Calculated properties

We ran r²SCAN on an O atom (bonded to 2 Ga and 2 Zn; 2.79 Å from the defect) at an O vacancy holding one H (charge +1; as H on metal; the missing O was bonded to 2 In, 1 Ga and 1 Zn; nearest metals Ga at 1.6 Å, Zn at 2.0 Å, In at 2.2 Å, In at 2.6 Å and Zn at 3.3 Å) in a-InGaZnO4 (cooling rate 3 K/ps) (remark: such values missed their lab check; a learned potential made the glass) and found that its quadrupole coupling C_Q of ¹⁷O is 2.72 MHz and its field-gradient asymmetry η is 0.62.